Simulation summary

Calculations on the (110) face of tetragonal WMo$_{3}$ in P4/mmm, no. 123 (thickness t = 4.5 Å) with DFT (PBE) yield a work function of 4.43 eV.
Calculations on the (100) surface of Ta2AsP in Imm2 (6.7 Å film) with DFT (PBEsol) yield a work function of 4.82 eV.
Calculations on the (010) face of orthorhombic PtNiGe$_{2}$ in Pmc2$_{1}$, no. 26 (thickness t = 12.1 Å) with DFT (PBEsol) yield a work function of 4.80 eV.
Calculations on a (001) surface slab of LaBi (thickness ≈ 10 Å, Y substituted for the outermost La) with HSE06 hybrid DFT yield a work function of 4.12 eV.
With rev-vdW-DF2, we obtain for the (010) surface of Zr2SiGe in P21/m (3.9 Å film) a work function of 4.10 eV.
With r2SCAN meta-GGA, we obtain for the (11-20) surface of SiC in R-3m (4.6 Å film) a work function of 4.42 eV. Measurements on SiC (hexagonal (listed as wurtzite), P63mc) find a work function of 4.4 eV.
With DFT (PBEsol), we obtain for the (10$\bar{1}$0) face of hexagonal Na$_{3}$Bi in P6$_{3}$/mmc, no. 194 (thickness t = 9.4 Å) a work function of 3.11 eV.
Calculations on a (001) film of Ag (about 10 Å thick, with Cu for the outermost Ag) with RPBE yield a work function of 4.12 eV.
With DFT (PBE), we obtain for the (001) face of tetragonal TaNb$_{2}$C$_{3}$ in I4/mmm, no. 139 (thickness t = 20.0 Å) a work function of 3.57 eV.
Calculations on an isolated sheet of FePS$_{3}$ with DFT (PBEsol) yield a work function of 4.93 eV.
With DFT (PBE), we obtain for the (100) surface of TaNiAl2 in I-4m2 (7.6 Å film) a work function of 4.13 eV.
With DFT (PBEsol), we obtain for chromium-site cobalt in a sheet of Cr$_{2}$F$_{3}$Cl$_{3}$ (with 25% cobalt) (remark: doubtful) a work function of 6.42 eV.